formula & space group & functional & result \\
\hline
tetragonal AgCu$_2$TaS$_4$ & I-42m & HSE06 & calculated band gap 1.50 eV \\
BaWO4 & P21/c & HSE06 & calculated band gap 5.16 eV \\
monoclinic Pd$_2$GeSb & P2$_1$/c & r²SCAN & plasma frequency 4.62 eV; rms Fermi velocity 6.50 ×10⁵ m/s; resistivity times mean free path 15.9 ×10⁻¹⁶ Ω m²; lowest plasma frequency 4.06 eV; highest plasma frequency 5.10 eV; resistivity times mean free path along best axis 13.6 ×10⁻¹⁶ Ω m² \\
cubic Ti$_6$Sn$_2$C & Fm-3m & r²SCAN & unscreened plasma energy of free electrons 1.47 eV; lowest plasmon 17.50 eV; sunlight absorbed by an opaque piece 48 %; daylight through a 10 nm film 22 %; mean interband ε2 from 800 to 2500 nm 37 \\
hexagonal Mg$_3$Ru$_2$ZnSn$_3$ & P-62m & r²SCAN & electrons per atom (filled shells, Ru 4d) 7.8; band centre from the Fermi level (filled shells, Ru 4d) -1.97 eV; electrons per atom (filled shells, Zn 3d) 10; band centre from the Fermi level (filled shells, Zn 3d) -7.94 eV; electrons per atom (filled shells, Sn 5s) 1.5; band centre from the Fermi level (filled shells, Sn 5s) -8.01 eV \\
Rb2CaThSe4 & P2/m & r²SCAN+rVV10 & formation energy -1.95 eV per atom \\
tetragonal Mg$_4$NiBi$_2$ & I4/mcm & r²SCAN & states at Fermi level with spin-orbit coupling 0.38 per eV per atom \\
monoclinic Cs$_2$KPBr$_6$ & P2$_1$/c & r²SCAN+rVV10 & mean Bader basin volume (Cs) 41.0 Å³; mean Bader basin volume (K) 19.7 Å³; mean Bader basin volume (P) 14.0 Å³; mean Bader basin volume (Br) 39.9 Å³ \\
tetragonal Ca$_2$PdSn$_8$ & P4/mmm & r²SCAN & elastic constant (C11) 78.9 GPa; elastic constant (C12) 42.9 GPa; elastic constant (C13) 42.8 GPa; elastic constant (C33) 80.5 GPa; elastic constant (C44) 18.9 GPa; elastic constant (C66) 25.4 GPa \\
rhombohedral FrBi(SO$_4$)$_2$ & R-3 & r²SCAN & field gradient Vzz (Fr) 12.8 ×10²¹ V/m²; field gradient's asymmetry (Fr) 0.00; field gradient Vzz (Bi) -1.36 ×10²¹ V/m²; field gradient's asymmetry (Bi) 0.00; quadrupole coupling size (Bi) 13.8 MHz; highest NQR line (Bi) 2.30 MHz \\
triclinic MnSb$_2$F$_{12}$ & P-1 & r²SCAN+U+rVV10 & hole mass (along a) 13 m_e \\
triclinic CuCrO$_3$ & P-1 & r²SCAN+U & field gradient Vzz (Cu) -14.2 ×10²¹ V/m²; field gradient's asymmetry (Cu) 0.09; quadrupole coupling size (Cu) 75.5 MHz; highest NQR line (Cu) 37.8 MHz; field gradient Vzz (Cr) 5.24 ×10²¹ V/m²; field gradient's asymmetry (Cr) 0.91 \\
tetragonal La$_5$Cu$_2$In & I4/mcm & r²SCAN & nearest neighbours (Cu–Cu) 2.96 Å; nearest neighbours (La–Cu) 3.06 Å; nearest neighbours (La–In) 3.40 Å \\
Pt7BiSb2 & I4/mmm & r²SCAN & field gradient Vzz (Bi) 28.3 ×10²¹ V/m²; field gradient's asymmetry (Bi) 0.00; quadrupole coupling size (Bi) 289 MHz; highest NQR line (Bi) 48.1 MHz; field gradient Vzz (Sb) -4.67 ×10²¹ V/m²; field gradient's asymmetry (Sb) 0.00 \\
bøgvadite (Na$_2$Ba$_2$SrAl$_4$F$_{20}$) & - & r²SCAN & hole mass (at 6° from the normal to the ab plane) 15 m_e; hole mass (at 6° from a) 22 m_e \\
orthorhombic EuMgGe & Pnma & r²SCAN & magnetic moment 2.33 μB per atom \\
tetragonal RuAgSn$_4$ & I4/mcm & r²SCAN & absorption of a small sphere in water (400 to 700 nm) 8.9 μm²/μm³; absorption of a small sphere in water (700 to 1350 nm) 4.0 μm²/μm³ \\
monoclinic Hf$_2$CuAl$_3$ & Cm & r²SCAN & states at the Fermi level 0.35 per eV per atom \\
RbY5Po8 & C2/m & r²SCAN+rVV10 & volume 38.6 Å³ per atom \\
orthorhombic Tl$_2$PbSiO$_4$ & Pmn2$_1$ & r²SCAN+rVV10 & electrons per atom (filled shells, Tl 6s) 1.7; band centre from the valence band top (filled shells, Tl 6s) -3.70 eV; electrons per atom (filled shells, Tl 6p) 0.8; band centre from the valence band top (filled shells, Tl 6p) -3.18 eV; electrons per atom (filled shells, Pb 6s) 1.7; band centre from the valence band top (filled shells, Pb 6s) -5.98 eV \\
tetragonal Co$_4$NiAl$_5$ & P4/mmm & r²SCAN & formation energy -0.56 eV per atom \\
RbNbS6 & Cc & r²SCAN+SOC & valence spin splitting 7 meV; conduction spin splitting 15 meV \\
rhombohedral Y$_2$Fe$_3$Co & R-3m & r²SCAN & mean Bader basin volume (Y) 15.1 Å³; mean Bader basin volume (Fe) 16.9 Å³; mean Bader basin volume (Co) 17.7 Å³ \\
triclinic C$_{12}$H$_{16}$Br$_2$CuN$_4$O$_2$ & P-1 & r²SCAN+rVV10 & bulk over shear modulus 2.20; longitudinal sound speed 3.17 km/s; transverse sound speed 1.69 km/s; mean sound speed 1.88 km/s; Debye temperature 260 K; minimum lattice thermal conductivity 0.78 W/(m K) \\